Crystal; Space group; System; Theory; Result
Nb2CrMn3Ru6; C2/m; -; HSE06; "density of states within about 0.4 eV of the Fermi energy 0.371 states/eV per atom; spin polarization ratio near the Fermi energy 53.66 %; max. atomic spin moment m_s 4.018 μB"
Al1 Cu1 Se2; R3m; (11-20) slab, 11.9 Å film; PBEsol; valence band maximum below the vacuum level 4.9 eV